Task: estimate the HSE06 result for ordered Cd₀.₂Hg₀.₈Se₀.₂S₀.₆Te₀.₂ (space group C222) (remark: doubtful: it includes the strain energy of another functional's geometry).
Answer: E_mix (ref. CdHg₄Se₄Te and CdHg₄S₄Te, both I4̄m2) 6.924 meV per atom